Within HSE06 ΔSCF on r2SCAN+rVV10 geometries, a Si atom (in SiH4, which has no bond to the surface; bonded to 4 H) of reacted Si2H6 (split into H4Si (with no bond to the surface) and FH2Si (with F from the slab, on Si)) on Si(100)-(2×1), with one F on each dimer atom (coverage 0.85 per nm²) (remark: its lab check passed, but had no case like this; other products may be lower) is found to have a BE(Si 2p3/2) relative to E_vac of the surface prior to adsorption (single-line experimental calibration) of 106.57 eV and a silicon 2p3/2 core-electron binding energy shift (ΔCEBE) from the same level in the substrate of 0.85 eV.